First-principles data

| Crystal | Symmetry | Functional | Result |
|---|---|---|---|
| CoFe2PaO6 | Pc | r²SCAN+U | electrons per atom (filled shells, Pa 5f) 1.5; band centre from the valence band top (filled shells, Pa 5f) -3.35 eV; electrons per atom (filled shells, O 2p) 4.9; band centre from the valence band top (filled shells, O 2p) -3.94 eV |
| ScMgIn₂ | Cmcm | r²SCAN | resistivity times mean free path along worst axis 21.7 ×10⁻¹⁶ Ω m² |